DFT results

r2SCAN+rVV10 run on pristine GaN (10-10) facet, surface N atom (bonded to 3 Ga, and to Si of the adsorbate; level with the adsorbate-free surface's top heavy atom) beside intact adsorbed SiF4, coverage 1.01 per nm² (remark: partly dissociated, with a bond stretched by over 18%) finished: shortest N–Ga bond = 1.94 Å, N-Ga bond length (max) = 1.96 Å, length of the N-Si bond to the adsorbed species = 1.73 Å